Calculated properties

ScInN2 [P3m1], 3 + 3 superlattice by DFT (PBEsol) (remark: doubtful) => unit-cell parameter c 15.29 Å